{"compound": "Li3Mg8Ag(001) surface", "space_group": "#12", "method": "DFT-r2SCAN", "surface energy γ [J m⁻²]": 0.8}
{"compound": "Sr2Ni3", "space_group": "#64", "method": "DFT-r2SCAN", "λep⟨(ħω)²⟩ [meV²]": 36, "logarithmic moment ω_log of the Eliashberg spectral function at the r2SCAN level, after any spin-orbit correction [meV]": 13.6}